* missing O atom near the interface of amorphous ZrO$_2$ with amorphous Al$_2$O$_3$, depth in a-Al$_2$O$_3$ = 5.2 Å, relative to interface 1: HSE (remark: one site in one model; shallow levels aren't counted; a nearby site is lower; a lower state of another sort isn't counted; a lower structure may be missing) preferred charge state for a Fermi level at the valence band top of amorphous ZrO$_2$ 2 e, stable charge q with the Fermi energy at the amorphous ZrO$_2$ conduction-band edge 0.00 e